Computed values

NaSbN2 (space group I-42d), no spin by r2SCAN => formation enthalpy 0.07 eV per atom
Ba2NF (space group I41/amd) by r2SCAN+rVV10 => formation enthalpy -1.98 eV per atom
monoclinic Na3MoF6 (space group No. 14) by r2SCAN+U => formation enthalpy -2.96 eV per atom
HoPd5Ge3 (space group Amm2) by r2SCAN => formation enthalpy -0.65 eV per atom
tetragonal PbTiO3 (space group P4mm) by r2SCAN+rVV10 => formation enthalpy -2.60 eV per atom [experiment: formation enthalpy = -1198.7 kJ/mol (macedonite, 298.15 K)]
monoclinic ZrTeS2 (space group No. 11) by r2SCAN+rVV10 => formation enthalpy -1.28 eV per atom
Ta5Mo2 (space group I4/mmm) by r2SCAN => formation enthalpy -0.12 eV per atom
orthorhombic CaBrCl (calcium bromide chloride) (space group No. 61) by r2SCAN+rVV10 => formation enthalpy -2.56 eV per atom
monoclinic AlHS2 (space group No. 9) by r2SCAN => formation enthalpy -0.82 eV per atom
tetragonal LiPtH2 (space group No. 123) by r2SCAN => formation enthalpy -0.43 eV per atom
rhombohedral LaY2Si (space group No. 166) by PBEsol => formation enthalpy -0.21 eV per atom
tetragonal SrCaZr2O6 (space group No. 105) by PBEsol => formation enthalpy -3.38 eV per atom
orthorhombic CsTaNbTe4 (space group No. 25) by vdW-DF3-opt2 => formation enthalpy -0.55 eV per atom
orthorhombic KGe5As3P4 (space group No. 26) by r2SCAN+rVV10 => formation enthalpy -0.14 eV per atom
Ni2ZnGa (space group Fm-3m) by r2SCAN => formation enthalpy -0.33 eV per atom
tetragonal RaNH (space group No. 107) by r2SCAN => formation enthalpy -0.60 eV per atom
orthorhombic KNa2Bi3 (space group No. 47) by r2SCAN+rVV10 => formation enthalpy -0.40 eV per atom
orthorhombic HfMo2B3 (space group No. 63) by r2SCAN => formation enthalpy -0.67 eV per atom
tetragonal Ba2SrSi (space group No. 129) by r2SCAN => formation enthalpy -0.31 eV per atom
trigonal NaScSe2 (space group No. 156) by r2SCAN+rVV10 => formation enthalpy -1.75 eV per atom
SbS3F5 (space group P1) by r2SCAN+D4 => formation enthalpy -1.57 eV per atom
MgTi5Sb2O16 (space group Cmmm) by r2SCAN => formation enthalpy -2.79 eV per atom
Hg2TaOF5 (space group P-1) by r2SCAN+D4 => formation enthalpy -2.55 eV per atom
monoclinic Sm2Ge2O7 (samarium pyrogermanate) (space group No. 14) by r2SCAN => formation enthalpy -2.78 eV per atom